compound & system & functional & remark & result & observed \\
\hline
GaP$_{1-x}$Sb$_x$ (x = 0.1875)/MgS$_{1-x}$Se$_x$ (x = 0.4375) heterojunction, pseudomorphic on GaAs(110) & - & HSE06+SOC & - & valence band offset E$_v$(first layer) − E$_v$(second layer) 2.103 eV; calculated band gap of the first layer 1.537 eV; calculated band gap of the second layer 3.889 eV & - \\
YOF(0001) (rhombohedral oxyfluoride structure) covered by Tl(0001) & - & r²SCAN+rVV10 & - & film–substrate separation 2.96 angstrom & - \\
IrO2 on 6H-SiC(0001) & - & r²SCAN with HSE06 band edges & this method failed its lab check & Schottky barrier Φ$_n$ 1.75 eV; Schottky barrier Φ$_p$ 1.16 eV & IrO2 on SiC (4H): Schottky barrier for electrons 1.64 eV (298 K, as-deposited contact, zero-bias apparent barrier, I-V) \\
1L-PtTe$_2$/1L-Mo$_x$W$_{1-x}$Te$_2$ (x = 0.25) & - & r²SCAN+rVV10 & - & areal binding energy 15.69 meV/Å²; interfacial distance 3.814 angstrom; interface dipole (ID) 0.114 eV & - \\
Si(001)–ScSi interface, with interfacial Zn & - & r²SCAN with HSE06 band edges & this method failed its lab check & Schottky barrier Φ$_n$ 0.45 eV; Schottky barrier Φ$_p$ 0.67 eV & - \\
InAs/Al$_{0.125}$Ga$_{0.875}$As$_{0.3125}$Sb$_{0.6875}$ heterojunction, pseudomorphic on InAs(110) & - & HSE06+SOC & - & conduction band offset E$_c$(second layer) − E$_c$(first layer) 0.604 eV; valence band offset E$_v$(first layer) − E$_v$(second layer) -0.481 eV; calculated band gap of the first layer 0.300 eV; calculated band gap of the second layer 0.423 eV & - \\
Sn substituting for Si at the CoSi$_2$(110)/Si(110) interface & 1.59·10¹⁴ at./cm² & DFT (r2SCAN) & an idealized interface; this method failed its lab check & Schottky barrier height change for electrons relative to the clean interface -0.04 eV & - \\
Fm-3m PbS(110) on P21/c Pb2O3(10-1) & - & r²SCAN+rVV10 with HSE06 band edges & - & valence band offset E$_v$(film) − E$_v$(substrate) 1.80 eV & - \\
tetragonal YSi$_2$(001)/InGa$_3$N$_4$(010) [wurtzite (11-20)] & - & r²SCAN+rVV10 & - & closest atomic contact across the interface 1.75 angstrom; dipole-induced potential shift at the interface 0.38 eV & - \\
4H-SiC with a Ba$_{0.5}$Zr$_{0.5}$O$_{1.29}$N$_{0.14}$ overlayer & - & dielectric-dependent PBE0 & a learned potential made the glass & calculated E$_g$ (insulator) 4.475 eV & - \\
Cr(100)/1L BiOI junction & - & r²SCAN+rVV10 with HSE06 band edges & this method failed a lab check: a barrier's change between two contacts, against spectra & Schottky barrier Φ$_p$ 2.748 eV & - \\
body-centered cubic W(110) on ZrCoBi(110) & - & r²SCAN+rVV10 with HSE06 band edges & this method failed a lab check: a barrier's change between two metals on one substrate & Schottky barrier Φ$_n$ 0.13 eV; Schottky barrier Φ$_p$ 1.17 eV & - \\
TaVO$_5$(101)/cubic C(100) heterojunction & - & r²SCAN+rVV10 with HSE06 band edges & - & valence band offset E$_v$(film) − E$_v$(substrate) -1.91 eV; conduction band offset E$_c$(film) − E$_c$(substrate) -3.72 eV & - \\
Ba$_4$Ta$_2$O$_9$(10$\bar{1}$0)/ZnTe(110) heterojunction & - & r²SCAN+rVV10 with HSE06 band edges & - & valence band offset E$_v$(film) − E$_v$(substrate) -1.52 eV; conduction band offset E$_c$(film) − E$_c$(substrate) 2.05 eV & - \\
Na$_2$O(111) (antifluorite structure) covered by Au(111) & - & r²SCAN+rVV10 with HSE06 band edges & - & Schottky barrier Φ$_n$ 2.58 eV & - \\
TiC(100) on SiC$_2$N$_4$(100) & - & r²SCAN+rVV10 with HSE06 band edges & this method failed a lab check: a barrier's change between two metals on one substrate & Schottky barrier Φ$_n$ 3.62 eV; Schottky barrier Φ$_p$ 1.95 eV & - \\